1. a 6-atom Mg cluster on α-cristobalite SiO2(101) with 2.4 OSiMe3 and 2.4 OH per nm², unreacted with the surface: PBEsol (remark: the same calculation in r2SCAN+rVV10 missed its lab check; may include a change of the surface itself; an atom lies within the surface; rests on an intact structure that is metastable against reacting with the surface; the flat form isn't level) heaped or upright minus flat-lying energy difference -0.87 eV